Calculations on SnInLa2 (P4/mmm, tetragonal) (same cell size and shape as La2InGa) with DFT (PBEsol) yield a near-Fermi-level density of states (DOS, window half-width ≈ 0.2 eV) of 1.001 states/eV per atom and a ⟨v_F⟩ of 3.422 10⁵ m/s.
When unstrained FePt3 (Pm-3m) is measured, the ordered moment is 3.3 μB (for Fe). With DFT (PBEsol), we obtain for L12 FePt3 (Pm-3m) (+1.6% biaxial strain in the (001) plane) (remark: not the ground state) a near-Fermi-level density of states (DOS, window half-width ≈ 0.2 eV) of 1.168 states/eV per atom, a ⟨v_F⟩ of 3.050 10⁵ m/s, a spin polarization near E_F of -40.25 %, a maximum atom-resolved spin moment of 3.285 μB, an energy relative to the unstrained structure of 6.999 meV per atom and a ⟨σ_∥⟩ (tension positive) of 4.618 GPa.
With DFT (PBEsol), we obtain for InPd5P (P4/mmm, tetragonal) a near-Fermi-level density of states (DOS, window half-width ≈ 0.2 eV) of 0.148 states/eV per atom.
Calculations on NiV5 (P2/m, monoclinic) ((001)-plane biaxial strain: +1%) with r2SCAN meta-GGA yield a near-Fermi-level density of states (DOS, window half-width ≈ 0.2 eV) of 1.198 states/eV per atom.
Calculations on Pb5Sb2OTe (P4/mmm, tetragonal) with N12 yield a near-Fermi-level density of states (DOS, window half-width ≈ 0.2 eV) of 0.179 states/eV per atom, a polycrystalline shear modulus in the Voigt-Reuss-Hill approximation of 20.15 GPa, a Hill Young's modulus E_H of 52.91 GPa, a C11 of 88.89 GPa, a C12 of 29.92 GPa and a C13 of 19.92 GPa.
Calculations on InMg3Ni2Rh2 (Fmmm, orthorhombic) ((100)-plane biaxial strain: -3%) with HSE03 yield a near-Fermi-level density of states (DOS, window half-width ≈ 0.2 eV) of 0.203 states/eV per atom, an energy relative to the unstrained structure of 16.86 meV per atom and a ⟨σ_∥⟩ (tension positive) of -6.141 GPa.
Calculations on ordered AgAl0.5In0.5 (R3m, rhombohedral) with DFT (PBEsol) yield a near-Fermi-level density of states (DOS, window half-width ≈ 0.2 eV) of 0.305 states/eV per atom, a ⟨v_F⟩ of 11.80 10⁵ m/s, a polycrystalline shear modulus in the Voigt-Reuss-Hill approximation of 21.62 GPa, a Hill Young's modulus E_H of 59.45 GPa, a C11 of 125.7 GPa and a C12 of 66.00 GPa.
Calculations on MoTi2C (C2/m, monoclinic) with HISS yield a near-Fermi-level density of states (DOS, window half-width ≈ 0.2 eV) of 0.400 states/eV per atom and a ⟨v_F⟩ of 3.925 10⁵ m/s.
Calculations on Cu3Au-type Ir3Nb (ε_[111] = +2%, uniaxial) with HSE06 hybrid DFT yield a near-Fermi-level density of states (DOS, window half-width ≈ 0.2 eV) of 0.242 states/eV per atom, a ⟨v_F⟩ of 8.095 10⁵ m/s, an energy relative to the unstrained structure of 11.80 meV per atom and an applied uniaxial stress (σ > 0 for tension) of 12.71 GPa.
With LAK, we obtain for Al4PtIr3 (P4/mmm, tetragonal) a near-Fermi-level density of states (DOS, window half-width ≈ 0.2 eV) of 0.174 states/eV per atom.
Calculations on In5GaCa (P4/mmm, tetragonal) with r2SCAN meta-GGA yield a near-Fermi-level density of states (DOS, window half-width ≈ 0.2 eV) of 0.371 states/eV per atom.
Calculations on LaCuAlSi2 (I4mm) with DFT (PBEsol) yield a near-Fermi-level density of states (DOS, window half-width ≈ 0.2 eV) of 0.242 states/eV per atom, a polycrystalline shear modulus in the Voigt-Reuss-Hill approximation of 53.64 GPa, a Hill Young's modulus E_H of 135.8 GPa, a C11 of 145.2 GPa, a C12 of 66.65 GPa and a C13 of 70.21 GPa.